1. Ba11MgO16Sr4 (301) surface in I4/mmm: DFT (r2SCAN) surface energy σ 0.5 J/m2
2. HgWO4 (mercury tungstate) in C2/c, (111) slab: r²SCAN+rVV10 semi-local DFT electron affinity (EA) 4.95 eV, semilocal ionization energy 7.55 eV